Within r2SCAN+D4, a (01-13)-oriented surface of GeSi₄H₂ (P-3m1, No. 164) is found to have a surface energy of 1.08 J/m².

Within r2SCAN+rVV10, the (11-23) surface of Ga2Se2S (R3m) is found to have a surface energy of 0.45 J/m².

The (121) surface of LiCu3 (Pmmn) was studied in r2SCAN meta-GGA, where its surface energy equals 1.26 J/m².

Within r2SCAN meta-GGA, a (0001)-oriented surface of Zr₃Ni₆Al₂ (R-3m, No. 166) (nonmagnetic calculation) is found to have a surface energy of 1.89 J/m².

Within r2SCAN+rVV10, a (10-11)-oriented surface of GeSi₄C₅ (P6₃mc, No. 186) (remark: may be polar) is found to have a surface energy of 3.09 J/m².

A (311)-oriented surface of Pb₂RhTaO₆ (Fm-3m, No. 225) was studied in r2SCAN meta-GGA, where its surface energy equals 1.19 J/m².

A (331)-oriented surface of LiPtZn₂ (Fm-3m, No. 225) was studied in r2SCAN+rVV10, where its surface energy equals 1.40 J/m².

Within r2SCAN meta-GGA, the (110) surface of Ca3Nb4O12F2 (C2/c) is found to have a surface energy of 0.89 J/m².

A (20-3)-oriented surface of ZnGaAl₂SiN₅ (P2₁, No. 4) was studied in r2SCAN meta-GGA, where its surface energy equals 2.20 J/m².

The (112) surface of ZrGaAlGe (I-4m2) was studied in r2SCAN meta-GGA, where its surface energy equals 1.12 J/m².

Within r2SCAN meta-GGA, a (30-31)-oriented surface of Na₃IrHg₂Sn₃ (P-62m, No. 189) is found to have a surface energy of 0.58 J/m².

A (112)-oriented surface of Ba₄As₂Te (I-42d, No. 122) was studied in r2SCAN+rVV10, where its surface energy equals 0.65 J/m².

Within r2SCAN meta-GGA, a (101)-oriented surface of Sr₂CrWO₆ double perovskite (I4/m, No. 87) is found to have a surface energy of 1.31 J/m².

Within r2SCAN meta-GGA, a (0001)-oriented surface of KGa₉Sn₂O₁₆ (R-3m, No. 166) is found to have a surface energy of 0.19 J/m².

A (331)-oriented surface of lanthanum cerate (La₂Ce₂O₇) (Fd-3m, No. 227) was studied in r2SCAN meta-GGA, where its surface energy equals 0.94 J/m².

A (101)-oriented surface of ScAg₃Hg₂ (P4/mmm, No. 123) was studied in r2SCAN meta-GGA, where its surface energy equals 1.00 J/m².

The (114) surface of Cu2NiAl (I4/mmm) (no spin) was studied in DFT (PBEsol), where its surface energy equals 1.94 J/m².

Within r2SCAN+U+rVV10, the (001) surface of Tl4Cu11Sn3O18 (C2/m) is found to have a surface energy of 0.46 J/m².

Within r2SCAN meta-GGA, the (110) surface of Ti2GeSi3 (C2) is found to have a surface energy of 1.62 J/m².

Within r2SCAN meta-GGA, a (100)-oriented surface of lanthanum vanadate (LaVO₄) (Cmce, No. 64) is found to have a surface energy of 0.53 J/m².

Within r2SCAN meta-GGA, a (11-1)-oriented surface of LiMgCuAl (Cm, No. 8) is found to have a surface energy of 0.99 J/m².

A (110)-oriented surface of FeCoBe₂ (I4/mmm, No. 139) was studied in r2SCAN meta-GGA, where its surface energy equals 2.55 J/m².

A (11-22)-oriented surface of Sr₃Ca₂Pb₃ (P6₃/mcm, No. 193) was studied in r2SCAN meta-GGA, where its surface energy equals 0.53 J/m².

The (11-28) surface of Sr2AgAsTe (P63/mmc) was studied in r2SCAN+rVV10, where its surface energy equals 0.78 J/m².

A (100)-oriented surface of SrCa₂SbI₃ (P4/mmm, No. 123) was studied in r2SCAN meta-GGA, where its surface energy equals 0.34 J/m².

Within r2SCAN meta-GGA, a (0001)-oriented surface of Au₂Al₃Bi (P-3m1, No. 164) is found to have a surface energy of 0.18 J/m².

Within r2SCAN meta-GGA, the (10-10) surface of YF3 (P-3c1) is found to have a surface energy of 0.80 J/m².

Within r2SCAN+rVV10, a (11-20)-oriented surface of K₃H(CO₃) (R-3c, No. 167) is found to have a surface energy of 0.34 J/m².

A (001)-oriented surface of ZrMnAl (Cmcm, No. 63) was studied in r2SCAN meta-GGA, where its surface energy equals 1.82 J/m².

Within r2SCAN+rVV10, the (310) surface of Zr2SnN4 (Fd-3m) is found to have a surface energy of 1.93 J/m².

Within r2SCAN meta-GGA, a (100)-oriented surface of Sc₅Hf₂Ta₃Os₁₀ (Immm, No. 71) is found to have a surface energy of 2.85 J/m².

A (021)-oriented surface of Li₆TaSb₁₇O₄₈ (C2/m, No. 12) was studied in r2SCAN meta-GGA, where its surface energy equals 1.55 J/m².